{"compound": "amorphous InGaZnO₄ cooled from the melt at 270 K/ps", "system": "Ga atom (bonded to 4 O; 3.65 Å from the defect) at an O vacancy holding one H (charge -1; as H on metal; the missing O was bonded to 2 In, 1 Ga and 1 Zn; nearest metals In at 1.9 Å, Ga at 1.9 Å, Zn at 2.0 Å, In at 2.7 Å and Ga at 3.6 Å)", "method": "HSE06 on r²SCAN geometries", "remark": "such values missed their lab check; a learned potential made the glass; it may ionize in a larger cell; metals trap two of the electrons, and in HSE06 such forms are almost never as stable as charge +1", "⁷¹Ga C_Q [MHz]": -15.7}